* Ni2SrGe (P63/mmc, #194), (10-10) single crystal, transport along [-12-10], fully diffuse surface scattering (p = 0): r2SCAN + a Boltzmann size-effect model (remark: not checked against measurements; its bulk resistivity comes from a calculation that missed its lab check) thin-film resistivity at 295 K and 5 nm thickness 16.3 μΩ·cm, thin-film resistivity at 295 K and 10 nm thickness 12.0 μΩ·cm, thin-film resistivity at 295 K and 20 nm thickness 9.79 μΩ·cm
* wurtzite-type CoO(0001) surface with a bridging OH coverage of 5.7 nm⁻² (model of the native oxide of Co), reaction [C2H3O2]* + MoCl5 → Cl* + [C2H3O2]MoCl4* at a full inhibitor layer of acetic acid (bound by AcOH + OH* → C2H3O2* + H2O; 5.7 per nm²), 1.40 nm² slab cell, gas phase at 10 Pa: transition-state theory on r2SCAN+rVV10 (remark: not checked against measurements; from a constrained structure, not a true saddle; its electronic state is in doubt; other bonds change too; the adsorbed precursor is ionized, so this holds only at about one per cell; the product can fall back, so it assumes a further step that takes 1 s; with estimated vibrations) log10 of the net turnover frequency in s⁻¹ at 250 °C, neglecting competing reactions -4.1, log10 of the net turnover frequency in s⁻¹ at 400 °C, neglecting competing reactions -6.1, log10 of the net turnover frequency in s⁻¹ at 550 °C, neglecting competing reactions -7.4
* the reaction NiO(Cp)* → Ni(Cp)* + O* on Ni(111): rev-vdW-DF2 r(Ni···O) of the scissile bond in the transition structure 2.37 Å, modulus of the imaginary harmonic frequency of the transition structure on a rigid slab 85 cm⁻¹, q_Bader(ads) at the TS -0.59 e, zero-point energy correction to the forward activation energy 0.07 eV
* H interstitial in 3:2:1 (In:Ga:Zn) amorphous In-Ga-Zn oxide, charge +1, hydroxyl O bonded to In at 2.19, 2.24 and 2.41 Å, next O at 1.64 Å from H: DFT (r2SCAN) (remark: a learned potential made the glass; this method's wavenumbers just missed their lab check) harmonic O-H stretching frequency 3004 cm⁻¹, length of the O–H bond 1.001 Å, Bader charge of the hydrogen atom 0.61 e
* the reaction cyclo[CH2CH2CH2CH2CH2]* → cyclo[CH2CH2CH2CH2CH]* + H* on Ru(0001): harmonic transition-state theory on RPBE//rev-vdW-DF2 (remark: the reactant is unbound in this method, so this means little) decadic logarithm of the forward rate coefficient in s⁻¹ at 200 °C 5.0, decadic logarithm of the forward rate coefficient in s⁻¹ at 300 °C 6.3, decadic logarithm of the forward rate coefficient in s⁻¹ at 400 °C 7.3
* Al(acac) adsorbed on Al/Rh-terminated RhAl(110), acac: acetylacetonate: rev-vdW-DF2 net QTAIM charge on the adsorbate 1.10 e, ΔΦ upon adsorption (1 adsorbate per 1.01 nm²) -1.54 eV, maximum harmonic vibrational wavenumber of the adsorbate 3121 cm⁻¹
* Si, N_{Si}-H_{i} associate, charge 0, atom: Si with 1 H at 1.47 Å and 3 Si at 2.32 to 2.33 Å, 1.5 Å from the defect: PBEsol ΔSCF on r2SCAN geometries (remark: such values missed their lab check; one k-point can split like atoms by about 0.3 eV; the frozen core may make Si's shifts 10 to 20% too large; it gave Si-H's shift the wrong sign; r2SCAN's shift here is over 100% off that measured for like bonds) ΔEB(Si 2p) relative to the perfect crystal -0.33 eV
* β-Si3N4(0001) with NH2 and NH coverages of 6.0 and 6.0 nm⁻², etch step (*N)SnF3 + HF(g) + H2O(g) → *NH + H2O(g) + SnF4(g) (HF breaking the last Sn-N back bond, with H2O as the proton's relay; once the site has reacted with 2 HF; Sn in place of the reacting Si atom; the site also has a dative bond to *NH; the site also has a dative bond to *NH2), computational cell spanning 1.50 nm² in the surface plane: HSE06-D3(BJ)//r2SCAN+rVV10 calculated band gap of the thin slab before the reaction step, including surface states 4.84 eV, E_HOMO − E_vac of the slab before reaction -5.92 eV, E_LUMO (slab, before reaction, vs. vacuum) -1.08 eV, calculated gap between the highest occupied and lowest unoccupied levels of the thin slab, surface states included, after the step and loss of any gaseous product 4.35 eV, E_HOMO − E_vac of the slab (after the step, any gaseous product desorbed) -5.14 eV, slab LUMO energy vs. vacuum after reaction, with any gas-phase product removed -0.79 eV
* gas-phase reaction TaCl4(O2CH) → TaCl4 + O2CH: PBE0-D3(BJ) R(Ta-O_LG) in the reactant, LG = leaving group 2.166 Å, total bond order to the leaving ligand (Wiberg-Mayer analysis) 0.85, Σq_Bader over the atoms of the leaving ligand, reactant state -0.64 e, De to unrelaxed fragments 483 kJ mol⁻¹
* amorphous Ga-Zn oxide (Ga:Zn = 2:1), Ga atom (neighbours O at 1.84, 1.85 and 1.88 Å; nearest metal Ga at 2.88 Å; 1.62 Å from the defect) with the most spin in its sphere at an O vacancy (charge +1; the missing O was bonded to 2 Ga and 1 Zn; nearest metals Ga at 1.6 Å, Zn at 2.0 Å, Ga at 2.5 Å, Zn at 2.9 Å and Ga at 3.1 Å): DFT (r2SCAN) (remark: not checked against measurements; a learned potential made the glass; this method's Ga and In couplings were 30 to 70% too small in two measured radicals; the isotropic part lacks core polarization; this form is never the stable one in HSE06) ⁶⁹Ga isotropic hyperfine coupling constant 2485 MHz, smallest-magnitude ⁶⁹Ga A-tensor principal value 2405 MHz, intermediate-magnitude principal value of the ⁶⁹Ga hyperfine tensor 2407 MHz, principal value of A(⁶⁹Ga) with the largest magnitude 2643 MHz
* homogeneous gas reaction RuO4 + N2H4 → RuO3(NH2NH)(OH) (addition route): ωB97X-D3(BJ) Hirshfeld charge of Ru in the first reactant 1.07 e, internuclear distance of the reacting H–N bond in the second reactant 1.02 Å, Mayer bond order of the second reactant's reacting hydrogen–nitrogen bond 0.99
* substitutional defect Pb_S in an unsupported 2H-WS2 sheet one monolayer thick: dielectric-dependent range-separated hybrid r2SCAN (remark: such values missed their lab check) E(0/−1) - E_VBM 2.03 eV, E_CBM - E(0/−1) 0.90 eV, vacuum-referenced (0/-1) charge transition level -4.40 eV, E(−1/−2) - E_VBM 3.07 eV, E_CBM - E(−1/−2) -0.14 eV, vacuum-referenced (-1/-2) charge transition level -3.36 eV
* the gas-phase reaction Zr(NMe2)3(NEt2) → Zr(NHEt)(NMe2)3 + C2H4: r2SCAN-D4//PBE0-D3(BJ) (remark: not checked against measurements) ΔH(298 K) of reaction 87.5 kJ mol⁻¹
* gaseous BH3(SMe2): PBE0-D3(BJ) d_B-H (central atom-ligand bond) 1.209 Å, d_B-S (central atom-ligand bond) 1.924 Å, IAO atomic charge at the B centre -0.58 e, central-atom B charge from Bader charge analysis 1.74 e
* SiO2 glass, reaction Si-O + H2O → Si-OH + H-O of one molecule with one Si-O bond, at a typical Si–O–Si linkage of 142°, breaking bond 1.63 Å, target Si bonded to 4 O, leaving O to 2 Si: r2SCAN on r2SCAN+rVV10 geometries (remark: the same calculation in r2SCAN+rVV10 missed its lab check on reaction energies; a learned potential made the glass) product-state energy with the free molecule plus empty glass as the zero of energy (negative = more stable) 0.52 eV
* gas-phase dissociative electron attachment e⁻ + AlMe2(OSiH3) → AlMe(OSiH3) + CH3⁻: r2SCAN-D4//ωB97X-D3(BJ) (remark: not checked against measurements) 0 K thermochemical limit for the reaction 3.38 eV